{"formula": "monoclinic Hf2Ti2C3", "sg": "C2/m, #12", "xc": "r2SCAN meta-GGA", "bulk resistivity at room temperature [uOhm cm]": 21}
{"formula": "monoclinic Ta2Mo2C3", "sg": "C2/m, #12", "xc": "r2SCAN meta-GGA", "bulk resistivity at room temperature [uOhm cm]": 47}
{"formula": "monoclinic Ca4Cu", "sg": "C2/m, #12", "xc": "r2SCAN meta-GGA", "bulk resistivity at room temperature [uOhm cm]": 22}
{"formula": "Y5Ti3N8", "sg": "R-3m", "xc": "DFT (PBEsol)", "bulk resistivity at room temperature [uOhm cm]": 29}
{"formula": "orthorhombic Nd3Cu4Si4", "sg": "Immm, #71", "xc": "r2SCAN meta-GGA", "bulk resistivity at room temperature [uOhm cm]": 31}
{"formula": "monoclinic Li6Mg3Ga", "sg": "P21/m, #11", "xc": "r2SCAN meta-GGA", "bulk resistivity at room temperature [uOhm cm]": 22}